DFT results

According to r2SCAN, an O atom (bonded to 1 Ga and 2 Zn; to 1 Ga and 3 Zn without the defect; 3.32 Å from the defect) at interstitial H (charge +1; as a hydroxyl; nearest metals In at 2.5 Å, Zn at 2.6 Å, In at 2.6 Å, Zn at 2.7 Å and Ga at 2.9 Å) in InGaZnO4 in a low-density amorphous state at 5.53 g/cm³ (remark: such values missed their lab check; a learned potential made the glass; includes a lasting rearrangement of the glass) has a ¹⁷O C_Q of 4.31 MHz and a η (EFG) of 0.60.